Calculated properties

Mg3CdHg4Se8 in C2 | HSE06 (remark: doubtful: it includes the strain energy of another functional's geometry) | mixing energy relative to MgHgSe2 and CdHgSe2 in the C2/c structure 0.545 meV per atom